DFT results

r²SCAN+rVV10 shifted to the HSE06 gap predicts that C7H14BrNO in P-1 has a refractive index in the long-wavelength limit of 1.64, a high-frequency relative permittivity of 2.69, a refractive index at 589 nm of 1.66, a birefringence in the long-wavelength limit of 0.092, an optical birefringence at 589 nm of 0.102 and a constringence of 44. r²SCAN+rVV10 shifted to the HSE06 gap gives C2H3Cl3GaN in Pnma a refractive index in the long-wavelength limit of 1.62, a high-frequency relative permittivity of 2.63, a refractive index at 589 nm of 1.64, a birefringence in the long-wavelength limit of 0.054, an optical birefringence at 589 nm of 0.057 and a constringence of 46. r²SCAN+U+rVV10 shifted to the HSE06 gap predicts that MoCaLi2Cl8 in P-1, #2 has a refractive index in the long-wavelength limit of 1.91, a high-frequency relative permittivity of 3.66, a refractive index at 589 nm of 2.08, a birefringence in the long-wavelength limit of 0.166, an optical birefringence at 589 nm of 0.406 and an E_onset (direct absorption, α = 1/μm) of 1.74 eV. r²SCAN shifted to the HSE06 gap + spin-orbit coupling predicts that YLiCs2At6 in Fm-3m, #225 has a refractive index in the long-wavelength limit of 2.12, a high-frequency relative permittivity of 4.50, a refractive index at 589 nm of 2.27, a constringence of 8.3, an E_onset (direct absorption, α = 1/μm) of 2.95 eV and a theoretical onset–gap separation (E_onset − E_gap) of 0.05 eV. r²SCAN shifted to the HSE06 gap gives KCdAu3C6N6 in P312, #149 a refractive index in the long-wavelength limit of 1.89, a high-frequency relative permittivity of 3.59, a refractive index at 589 nm of 1.99, a birefringence in the long-wavelength limit of 0.111, an optical birefringence at 589 nm of 0.046 and a constringence of 9.7. r²SCAN shifted to the HSE06 gap gives NaK4F5 in R-3m, #166 a refractive index in the long-wavelength limit of 1.39, a high-frequency relative permittivity of 1.93, a refractive index at 589 nm of 1.39, a birefringence in the long-wavelength limit of 0.001, an optical birefringence at 589 nm of 0.001 and a constringence of 100. r²SCAN+rVV10 shifted to the HSE06 gap predicts that HfI2Cl2 in P2/c, #13 has a refractive index in the long-wavelength limit of 2.10, a high-frequency relative permittivity of 4.42, a refractive index at 589 nm of 2.23, a birefringence in the long-wavelength limit of 0.255, an optical birefringence at 589 nm of 0.348 and a constringence of 11. r²SCAN+U shifted to the HSE06 gap gives Mg2TiO2(BO3) in Pbam a refractive index in the long-wavelength limit of 1.80, a high-frequency relative permittivity of 3.23, a refractive index at 589 nm of 1.82, a birefringence in the long-wavelength limit of 0.057, an optical birefringence at 589 nm of 0.066 and a constringence of 41. r²SCAN shifted to the HSE06 gap predicts that RhCuKF6 in Imma, #74 has a refractive index in the long-wavelength limit of 1.59, a high-frequency relative permittivity of 2.54, a refractive index at 589 nm of 1.62, a birefringence in the long-wavelength limit of 0.028, an optical birefringence at 589 nm of 0.027 and a constringence of 25. r²SCAN shifted to the HSE06 gap + spin-orbit coupling gives BiLiCs2Br6 in Fm-3m, #225 a refractive index in the long-wavelength limit of 2.03, a high-frequency relative permittivity of 4.11, a refractive index at 589 nm of 2.16, a constringence of 8.7, an E_onset (direct absorption, α = 1/μm) of 3.13 eV and a theoretical onset–gap separation (E_onset − E_gap) of 0.39 eV. r²SCAN+rVV10 shifted to the HSE06 gap gives Rb4PbP2Se8 in Ibam a refractive index in the long-wavelength limit of 2.33, a high-frequency relative permittivity of 5.42, a refractive index at 589 nm of 2.50, a birefringence in the long-wavelength limit of 0.103, an optical birefringence at 589 nm of 0.171 and an E_onset (direct absorption, α = 1/μm) of 2.81 eV. r²SCAN shifted to the HSE06 gap + spin-orbit coupling predicts that CaGa2I8 in C2/m has a refractive index in the long-wavelength limit of 2.00, a high-frequency relative permittivity of 4.01, a refractive index at 589 nm of 2.09, a birefringence in the long-wavelength limit of 0.057, an optical birefringence at 589 nm of 0.066 and a constringence of 14. r²SCAN+rVV10 shifted to the HSE06 gap gives InYCl4 in C2/c, #15 a refractive index in the long-wavelength limit of 1.92, a high-frequency relative permittivity of 3.69, a refractive index at 589 nm of 1.98, a birefringence in the long-wavelength limit of 0.046, an optical birefringence at 589 nm of 0.052 and a constringence of 21. r²SCAN shifted to the HSE06 gap gives ZnCm2TiO6 in P2_1/c, #14 a refractive index in the long-wavelength limit of 2.20, a high-frequency relative permittivity of 4.86, a refractive index at 589 nm of 2.26, a birefringence in the long-wavelength limit of 0.032, an optical birefringence at 589 nm of 0.037 and a constringence of 30. r²SCAN shifted to the HSE06 gap predicts that DyErO2Te in P21/m has a refractive index in the long-wavelength limit of 2.37, a high-frequency relative permittivity of 5.62, a refractive index at 589 nm of 2.50, a birefringence in the long-wavelength limit of 0.137, an optical birefringence at 589 nm of 0.184 and a constringence of 14. r²SCAN+rVV10 shifted to the HSE06 gap predicts that Ta2Ag3K3S8 in C2/c, #15 has a refractive index in the long-wavelength limit of 2.18, a high-frequency relative permittivity of 4.77, a refractive index at 589 nm of 2.30, a birefringence in the long-wavelength limit of 0.093, an optical birefringence at 589 nm of 0.106 and a constringence of 12.